Calculated properties

Calculations on Ge25As15Te60 glass with r2SCAN+rVV10 (remark: a learned potential made the glass; this method failed its lab check; its conductivities tend to be low) yield a κ_AF(300 K) of 0.131 W/m·K and a D_th at 300 K of 0.108 mm²/s.
Calculations on amorphous Si78C13N9 at 2.483 g/cm³ with r2SCAN+rVV10 (remark: a learned potential made the glass; this method failed its lab check; its conductivities tend to be low) yield a vibrational thermal conductivity at 600 K in the Allen–Feldman model of 0.848 W/m·K.
Calculations on Sn7Se74S19 glass with r2SCAN with HSE06's shift (remark: a learned potential made the glass; this method failed a lab check: Tauc gap, between like materials) yield a calculated Tauc band gap of 1.508 eV.
Calculations on Si54H46 glass (mass density 1.704 g cm⁻³) with r2SCAN+rVV10 (remark: a learned potential made the glass) yield an electronic contribution to the dielectric constant of 7.47 and a static dielectric constant (electronic + ionic) of 9.10.